| formula | symmetry | case | theory | remark | formation enthalpy [eV] |
|---|---|---|---|---|---|
| WVS4 | P-6m2, No. 187 | Va(S)^0 defect (next to 3 W), 24-atom supercell, elemental reference states | SevenNet-l3i5 (machine-learned potential) | doubtful: it includes the strain energy of another functional's geometry | 2.68 |